crystal  system  method  remark  quadrupole coupling C_Q of ¹⁷O [MHz]
low-density a-InGaZnO4 (ρ = 5.24 g/cm³)  O atom (bonded to 1 In, 1 Ga and 2 Zn; 1.93 Å from the defect) at an O vacancy (charge +2; the missing O was bonded to 1 Ga and 3 Zn; nearest metals Zn at 1.8 Å, Ga at 2.0 Å, Zn at 2.8 Å, Zn at 2.8 Å and In at 3.5 Å)  LAK on r2SCAN geometries  such values missed their lab check; a learned potential made the glass; includes a lasting rearrangement of the glass  3.96